[PBE+D3(BJ)] InBi (P63/mmc), (10-10) surface, 7.2 Å film (remark: doubtful: it includes the strain energy of another functional's geometry): surface energy per unit area = 0.43 J m⁻²
[PET-OMat-S (machine-learned potential)] Ta2NbC3(110) surface (I4/mmm), slab thickness = 6.7 Å: surface energy per unit area = 1.21 J m⁻²